Calculated properties

wurtzite AlAs (space group P63mc) / DFT-PBEsol / E$_{onset}$ (α = 10 μm⁻¹): 2.792 eV / reflectance R at λ = 589 nm: 33.77 % / real refractive index (589 nm): 3.772 / extinction coefficient at 589 nm: 0.094 / real refractive index (193 nm): 1.113 / extinction coefficient at 193 nm: 2.544 [observed: AlAs (F-43m): refractive index 3.18 (at the band-gap energy)]
MgSbSe$_3$ (space group #148) / HSE06+D3 / E$_{onset}$ (α = 10 μm⁻¹): 2.304 eV / reflectance R at λ = 589 nm: 28.85 % / real refractive index (589 nm): 3.317 / extinction coefficient at 589 nm: 0.107 / real refractive index (193 nm): 2.263 / extinction coefficient at 193 nm: 1.659
Ag$_3$AsO$_4$ (silver(I) arsenate) (space group #161) / HSE12s / E$_{onset}$ (α = 10 μm⁻¹): 3.720 eV / reflectance R at λ = 589 nm: 13.97 % / real refractive index (589 nm): 2.191 / extinction coefficient at 589 nm: 0.065 / real refractive index (193 nm): 2.276 / extinction coefficient at 193 nm: 0.760
Ca$_6$SnSiO$_2$ (space group #123) / DFT-r2SCAN / E$_{onset}$ (α = 10 μm⁻¹): 0.456 eV / reflectance R at λ = 589 nm: 28.18 % / real refractive index (589 nm): 2.999 / extinction coefficient at 589 nm: 0.844 / real refractive index (193 nm): 1.089 / extinction coefficient at 193 nm: 1.627
MgCdHf$_2$Ti$_2$O$_{10}$ (space group #8) / DD-RSH-CAM / E$_{onset}$ (α = 10 μm⁻¹): 6.539 eV / reflectance R at λ = 589 nm: 9.526 % / real refractive index (589 nm): 1.893 / extinction coefficient at 589 nm: 0.000 / real refractive index (193 nm): 2.533 / extinction coefficient at 193 nm: 0.051
CuGa$_2$AsS$_2$ (space group #119) / DFT-PBEsol / E$_{onset}$ (α = 10 μm⁻¹): 1.629 eV / reflectance R at λ = 589 nm: 30.96 % / real refractive index (589 nm): 3.394 / extinction coefficient at 589 nm: 0.598 / real refractive index (193 nm): 1.684 / extinction coefficient at 193 nm: 2.555
Ca2CdO3 (space group P-3m1) / mTASK / E$_{onset}$ (α = 10 μm⁻¹): 5.069 eV / reflectance R at λ = 589 nm: 8.535 % / real refractive index (589 nm): 1.825 / extinction coefficient at 589 nm: 0.000 / real refractive index (193 nm): 2.060 / extinction coefficient at 193 nm: 0.321
SnC$_2$N$_4$ (space group #224) / DFT-HSE06 / E$_{onset}$ (α = 10 μm⁻¹): 6.139 eV / reflectance R at λ = 589 nm: 3.859 % / real refractive index (589 nm): 1.489 / extinction coefficient at 589 nm: 0.000 / real refractive index (193 nm): 2.260 / extinction coefficient at 193 nm: 0.453
AgSbSe (space group Pnma) / DFT-r2SCAN / E$_{onset}$ (α = 10 μm⁻¹): 1.228 eV / reflectance R at λ = 589 nm: 36.31 % / real refractive index (589 nm): 3.577 / extinction coefficient at 589 nm: 1.232 / real refractive index (193 nm): 1.873 / extinction coefficient at 193 nm: 1.802
RaNaAgSiS$_4$ (space group #5) / DFT-HSE06 / E$_{onset}$ (α = 10 μm⁻¹): 4.241 eV / reflectance R at λ = 589 nm: 16.08 % / real refractive index (589 nm): 2.339 / extinction coefficient at 589 nm: 0.000 / real refractive index (193 nm): 2.622 / extinction coefficient at 193 nm: 1.525
diamond (carbon) / mBJ / E$_{onset}$ (α = 10 μm⁻¹): 6.675 eV / reflectance R at λ = 589 nm: 15.64 % / real refractive index (589 nm): 2.308 / extinction coefficient at 589 nm: 0.000 / real refractive index (193 nm): 2.822 / extinction coefficient at 193 nm: 0.028 [observed: refractive index 2.42 (diamond, visible light)]
TlCrBF6 (space group P1) / DFT-PBEsol / E$_{onset}$ (α = 10 μm⁻¹): 5.243 eV / reflectance R at λ = 589 nm: 5.124 % / real refractive index (589 nm): 1.583 / extinction coefficient at 589 nm: 0.043 / real refractive index (193 nm): 1.661 / extinction coefficient at 193 nm: 0.742
Li$_3$BiO$_4$ (space group #69) / DD-r²SCANH / E$_{onset}$ (α = 10 μm⁻¹): 3.500 eV / reflectance R at λ = 589 nm: 13.17 % / real refractive index (589 nm): 2.139 / extinction coefficient at 589 nm: 0.000 / real refractive index (193 nm): 1.880 / extinction coefficient at 193 nm: 0.780
Sr$_2$Sb$_2$O$_2$Se$_3$ (space group #12) / DFT-r2SCAN / E$_{onset}$ (α = 10 μm⁻¹): 1.678 eV / reflectance R at λ = 589 nm: 41.48 % / real refractive index (589 nm): 4.087 / extinction coefficient at 589 nm: 1.435 / real refractive index (193 nm): 1.732 / extinction coefficient at 193 nm: 1.335
Rb$_4$RhO$_4$ (space group #12) / DFT-r2SCAN / E$_{onset}$ (α = 10 μm⁻¹): 1.977 eV / reflectance R at λ = 589 nm: 25.80 % / real refractive index (589 nm): 2.747 / extinction coefficient at 589 nm: 0.877 / real refractive index (193 nm): 2.202 / extinction coefficient at 193 nm: 1.057
Mg$_2$Al$_3$GaGe$_2$N$_8$ (space group #8) / DFT-r2SCAN / E$_{onset}$ (α = 10 μm⁻¹): 4.251 eV / reflectance R at λ = 589 nm: 15.28 % / real refractive index (589 nm): 2.282 / extinction coefficient at 589 nm: 0.050 / real refractive index (193 nm): 2.830 / extinction coefficient at 193 nm: 0.850
Pb$_2$MoO$_5$ (dilead molybdate) (space group #107) / DFT-r2SCAN / E$_{onset}$ (α = 10 μm⁻¹): 2.724 eV / reflectance R at λ = 589 nm: 18.55 % / real refractive index (589 nm): 2.513 / extinction coefficient at 589 nm: 0.000 / real refractive index (193 nm): 2.150 / extinction coefficient at 193 nm: 1.047 [observed: Pb2MoO5 (C2/m): refractive index 2.18 (single crystal, at 633 nm)]
Zn$_4$S$_3$Te (space group #8) / DFT-HSE06 / E$_{onset}$ (α = 10 μm⁻¹): 3.849 eV / reflectance R at λ = 589 nm: 20.11 % / real refractive index (589 nm): 2.626 / extinction coefficient at 589 nm: 0.039 / real refractive index (193 nm): 3.255 / extinction coefficient at 193 nm: 2.067
Ba$_2$SnTeS$_6$ (space group #31) / HSEsol / E$_{onset}$ (α = 10 μm⁻¹): 1.984 eV
CsHg2TlSe4 (space group I222) / DFT-HSE06 / E$_{onset}$ (α = 10 μm⁻¹): 2.759 eV / reflectance R at λ = 589 nm: 21.97 % / real refractive index (589 nm): 2.764 / extinction coefficient at 589 nm: 0.006 / real refractive index (193 nm): 1.680 / extinction coefficient at 193 nm: 1.237
KRbCa2As2 (space group P4mm) / DFT-r2SCAN / E$_{onset}$ (α = 10 μm⁻¹): 2.557 eV / reflectance R at λ = 589 nm: 24.07 % / real refractive index (589 nm): 2.925 / extinction coefficient at 589 nm: 0.054 / real refractive index (193 nm): 0.820 / extinction coefficient at 193 nm: 1.189
Ag6AsPO8 (space group R3) / DFT-PBEsol / E$_{onset}$ (α = 10 μm⁻¹): 2.536 eV / reflectance R at λ = 589 nm: 17.65 % / real refractive index (589 nm): 2.404 / extinction coefficient at 589 nm: 0.300 / real refractive index (193 nm): 1.873 / extinction coefficient at 193 nm: 1.111
Mg2TeSe (space group P4/mmm) / DFT-PBEsol / E$_{onset}$ (α = 10 μm⁻¹): 2.902 eV / reflectance R at λ = 589 nm: 28.34 % / real refractive index (589 nm): 3.276 / extinction coefficient at 589 nm: 0.019 / real refractive index (193 nm): 1.750 / extinction coefficient at 193 nm: 2.781
IrP2 (space group P21/c) / DFT-PBEsol / E$_{onset}$ (α = 10 μm⁻¹): 1.848 eV / reflectance R at λ = 589 nm: 43.17 % / real refractive index (589 nm): 4.696 / extinction coefficient at 589 nm: 0.781 / real refractive index (193 nm): 2.022 / extinction coefficient at 193 nm: 2.607